First-principles data

HSE06 ΔSCF on r²SCAN geometries predicts that As on Si's site next to N on Si's site in diamond cubic Si (Fd-3m) (charge 0, atom: N with 3 Si at 1.83 Å, part of the defect) (remark: such values missed their lab check; one k-point can split like atoms by about 0.3 eV) has a N 1s core-level binding energy shift relative to substitutional N on the Si site in charge state -1 of 0.44 eV.

r²SCAN+rVV10 gives the etch step *RuO3 + *F → RuO3F(g) (the Ru is an adatom, and takes F from the terrace) on Ru(0001) with 4.0 F per nm² on its terrace (1.01 nm² cell) (remark: not checked against measurements; a higher saddle may lie on the way; a lower path may exist; other bonds change too; the open-shell product is less sure; the path was followed in a higher electronic state) a max_(i<j) (Ej − Ei) along the reaction path, including desorption of 6.04 eV.

LAK on r²SCAN geometries gives a Ga atom (bonded to 4 O; to 5 O without the defect; 2.69 Å from the defect) at an O vacancy holding one H (charge -1; as H on metal; the missing O was bonded to 2 In and 2 Zn; nearest metals Zn at 2.0 Å, In at 2.1 Å, In at 2.3 Å, Zn at 2.4 Å and Ga at 2.7 Å) in amorphous multicomponent oxide with In, Ga and Zn cations in a mole ratio of 2:1:2 (remark: such values missed their lab check; a learned potential made the glass; it may ionize in a larger cell; metals trap two of the electrons, and in HSE06 such forms are almost never as stable as charge +1) a ⁷¹Ga quadrupolar coupling constant C_Q of -25.8 MHz.

optB88-vdW//rev-vdW-DF2 gives the H-elimination step cyclo[C(CCH3)CCHCHCH]* → cyclo[C(CCH2)CCHCHCH]* + H* on a NiAl(110) slab with Al/Ni termination (remark: not checked against measurements) a reaction energy at infinite separation of the adsorbed species of 0.14 eV.

transition-state theory on r²SCAN+rVV10 gives the reaction O-H* + Ru(tmm)(CO)3 → O-Ru(CO)3(tmm·H)* (Ru(tmm)(CO)3 = tricarbonyl(trimethylenemethane)ruthenium) at a full inhibitor layer of pivalic acid (bound by tBuCOOH + OH* → C5H9O2* + H2O; 0.7 per nm²) on methyl-terminated amorphous SiO2 with residual OH (2.8 Si-CH3 and 1.4 OH per nm²), a model of SiOCH (supercell area 1.45 nm², p_gas = 10 Pa) (remark: not checked against measurements; one patch of a glass that a learned potential made; the slab may have a lower form; with estimated vibrations) a kB T² d ln k/dT for the reaction from the adsorbed state at 250 °C of 1.47 eV, a lg(A/s⁻¹) for the forward reaction of the adsorbed reactant, T = 250 °C of 13.1, a decadic logarithm of the rate coefficient in s⁻¹ for reaction out of the adsorbed state at 250 °C of -1.0, a log10 of the reverse rate constant in s⁻¹ at 250 °C of 3.5 and a log10 of the site-normalised forward rate (s⁻¹) at 250 °C, reverse step neglected of -10.2.

harmonic transition-state theory on RPBE//rev-vdW-DF2 predicts that the reaction HCOO* → HCO* + O* on Ir(111) has a base-10 logarithm of the forward reaction rate constant in s⁻¹ at 200 °C of -4.1, a base-10 logarithm of the forward reaction rate constant in s⁻¹ at 300 °C of -1.1, a base-10 logarithm of the forward reaction rate constant in s⁻¹ at 400 °C of 0.9 and a log10 kb (s⁻¹ per site, unit coverages) at 300 °C of 3.8.

PBE0-D3(BJ)/SMD//B3LYP-D4 with 12 explicit outer waters gives H⁺ release from aqueous [Ir(OH)3(H2O)3]⁺ to form dissolved [Ir(OH)4(H2O)2] (remark: the same calculation in ωB97M-V/SMD missed its lab check; the method's mean absolute error on like measurements is 2.2 log units) a negative base-10 logarithm of the acid dissociation constant at 25 °C of 2.8.

HSE06 on r²SCAN geometries gives a Zn atom (bonded to 4 O at 1.98 to 2.10 Å) in melt-quenched amorphous InGaZnO4 (quench rate 3 K/ps) (defect-free, melt-quenched sample 4) (remark: such values missed their lab check; a learned potential made the glass) a ⁶⁷Zn C_Q of -23.8 MHz.

r²SCAN+rVV10 predicts that a surface Al atom (bonded to 3 O, and to N of the adsorbate; 0.3 Å above the adsorbate-free surface's top heavy atom; one of 2 alike) beside intact adsorbed SiMe2(NMe2)2 on bare α-Al2O3(0001) (coverage 0.73 per nm²) (remark: at best metastable, as a reacted form is lower) has a minimum Al–O bond length of 1.71 Å, a largest bond length d(Al–O) of 1.75 Å and a bond length between surface Al and adsorbate N of 2.05 Å.

harmonic transition-state theory on rev-vdW-DF2 gives the surface reaction SiHCl2(ads) → SiHCl(ads) + Cl(ads) on C49-TiSi2(021) with Si termination (lattice parameters a < c < b) (remark: this method missed its lab check on barriers) a base-10 logarithm of the forward reaction rate constant in s⁻¹ at 200 °C of 6.5, a base-10 logarithm of the forward reaction rate constant in s⁻¹ at 300 °C of 7.5, a base-10 logarithm of the forward reaction rate constant in s⁻¹ at 400 °C of 8.3 and a log10 kb (s⁻¹ per site, unit coverages) at 300 °C of 3.6.

harmonic transition-state theory on r²SCAN+rVV10//rev-vdW-DF2 predicts that bond cleavage in cyclo[C(CCH)CCHCHCHCH]* yielding cyclo[C(C)CCHCHCHCH]* and CH* on the Mo(110) slab (remark: the same calculation in rev-vdW-DF2 missed its lab check on barriers) has a base-10 logarithm of the forward reaction rate constant in s⁻¹ at 200 °C of 1.3, a base-10 logarithm of the forward reaction rate constant in s⁻¹ at 300 °C of 3.4, a base-10 logarithm of the forward reaction rate constant in s⁻¹ at 400 °C of 4.8 and a log10 kb (s⁻¹ per site, unit coverages) at 300 °C of 1.7.

rev-vdW-DF2 on r²SCAN+rVV10 geometries predicts that the reaction Si-Si + HCl → Si-Cl + H-Si of one molecule with one Si-Si bond in non-crystalline SiC hydrogenated to 42 at.% H (cell formula Si40C44H60) (search over bonds of this kind, lowest result) (remark: the same calculation in r2SCAN+rVV10 missed its lab check on reaction energies; the glass is a bond-switching model) has a product-state energy with the free molecule plus empty glass as the zero of energy (negative = more stable) of -0.72 eV.

r²SCAN-D4//ωB97X-D3(BJ) predicts that gaseous AlF3(OMe2) (name: (dimethyl ether)trifluoroaluminium) (remark: not checked against measurements; the ion is at best metastable; a dipole-bound anion wouldn't show in this basis) has an adiabatic electron affinity (optimised anion fragmented but still loosely held together) of -0.20 eV.

PBEsol predicts that Zn- and W-codoped o-ZrO2 (Pca2₁), Zn at 3.12% and W at 3.12% of the cation sublattice (mechanically free, single Zr30ZnWO64 SQS, monodomain, long axis as 1, polarization as 3, sign of P taken from the fluorite reference) (remark: not checked against measurements) has a piezoelectric coefficient d33 of -2.5 pm/V, a piezoelectric coefficient d31 of -4.3 pm/V, a piezoelectric coefficient d32 of -3.0 pm/V, a piezoelectric coefficient d15 of -3.8 pm/V, a piezoelectric coefficient d24 of 9.5 pm/V and a film piezoelectric modulus d33,f under substrate clamping, along c of -4.72 pm/V.

ωB97X-D3(BJ) predicts that the reaction Hf(CH3O)4(g) + Si2H6(g) → Hf(CH3O)3(SiH3)(g) + SiH3OCH3(g) has a ΔrS(298 K, 1 bar) of 23.5 J/(mol K) and a ΔZPE_rxn of 3.4 kJ/mol.

DD-r²SCAN predicts that a complex of H at an interstitial site and a substitutional Sr impurity at the Hf site in baddeleyite-type hafnium oxide (total magnetic moment 1 μB for q = 0 and 0 μB for q = -1) (remark: one charge is never the lowest (negative U); such barriers missed their lab check, and real ones can be far lower) has a classical barrier for electron capture at charge state 0 (configuration-coordinate diagram) of 1.51 eV.

RPBE//rev-vdW-DF2 predicts that Al(CH3CH(CH2)CH3)F adsorbed on Al-terminated Al3Ti(110) (remark: the same calculation in rev-vdW-DF2 missed its lab check) has a formation energy relative to Al(s), CH4(g), HF(g) and H2(g) of 1.18 eV.

RPBE//rev-vdW-DF2 gives the reaction SiF3* → SiF2* + F* on Si-terminated NiSi2(111) a reaction barrier measured from the adsorbed reactant of 1.18 eV.

r2SCAN predicts that crystalline germanium (Fd-3m) doped to 1.4×10²¹ cm⁻³ with substitutional lead (3.12 atomic percent) (regularly spaced neutral dopants, constrained to the pristine r2SCAN cell, no SO coupling, CBM assigned to the L point) (remark: the same calculation in HSE06 missed its lab check; other states lie between the host-like edges; the band edge that is followed isn't the host's outermost in this method) has a computed ΔEg on doping (host-like band edges) of -0.073 eV.

LC-ωPBE-D3(BJ)/SMD//B3LYP-D4 predicts that Si–O bond cleavage in the silicon oxynitride cluster model Si(NH2)2(OH)-OSiH3 by H3PO4 in aqueous solution (associative pathway, 3 additional explicit waters, etchant concentration 1 mol/L) (remark: this method missed its lab check; the change with temperature is unreliable; probably overstates the barrier, as another protonated group would leave first; a lower path may exist) has a base-10 logarithm of the per-bond Eyring rate in s⁻¹ at 80 °C and an etchant concentration of 1 mol L⁻¹ of 1.6 and a base-10 logarithm of the per-bond Eyring rate in s⁻¹ at 160 °C and an etchant concentration of 1 mol L⁻¹ of 3.7.

transition-state theory on r²SCAN+rVV10 with RPBE's prefactor gives a single Ru adatom on the Co(0001) surface whose outermost layer is one-quarter Mg (remark: not checked against measurements; the added element's arrangement is assumed; the prefactor is assumed, and may be tenfold off) a rate per path of the adatom exchange mechanism with a surface-layer atom at 25 °C of 1.1e-12 s⁻¹, a rate per path of the adatom exchange mechanism with a surface-layer atom at 100 °C of 9.5e-08 s⁻¹, a rate per path of the adatom exchange mechanism with a surface-layer atom at 250 °C of 0.039 s⁻¹ and a rate per path of the adatom exchange mechanism with a surface-layer atom at 400 °C of 50 s⁻¹.

r2SCAN predicts that an O atom (neighbours Zn at 1.89 Å (which has 3 O), Zn at 1.99 Å (4 O), Zn at 2.09 Å (4 O), In at 2.17 Å (5 O); 2.84 Å from the defect) at an O vacancy holding one H (charge +1; as H on metal; the missing O was bonded to 1 In, 1 Ga and 1 Zn; nearest metals Ga at 1.8 Å, In at 2.1 Å, Zn at 2.4 Å, In at 3.2 Å and Zn at 3.3 Å) in amorphous multicomponent oxide with In, Ga and Zn cations in a mole ratio of 4:2:3 (remark: not checked against measurements; a learned potential made the glass; without the cell's charged background, about 0.2 eV higher per unit of positive charge; with the core hole its sign may differ) has an O 1s BE shift (initial state only) vs. mean O BE of the defect-free film of 0.23 eV and an initial-state chemical shift of the O 1s XPS binding energy from the same atom's defect-free value of 0.38 eV.

r²SCAN+rVV10//rev-vdW-DF2 gives cyclo-CH2CH2CH2CH2CH2CH2 adsorbed on Cu(111) (remark: the same calculation in rev-vdW-DF2 missed its lab check) a chemisorption or physisorption energy (negative if bound) of -0.64 eV and an E_form using CH4 gas and H2 gas as references of 3.70 eV.

optB88-vdW//rev-vdW-DF2 predicts that Br adlayer on the W(110) surface (lateral cell area: 1.14 nm²) has an E_form per adsorbate (mean, 8.8 nm⁻², Br2(g) reference) of -2.23 eV and an E_form per adsorbate (mean, 10.5 nm⁻², Br2(g) reference) of -1.95 eV.